PBEsol gives tetragonal Sc₃Ni₂Ag intermetallic (space group P4/mmm) (biaxially strained by -1.2% in the (100) plane) a cell volume per atom of 16.4 Å³ per atom.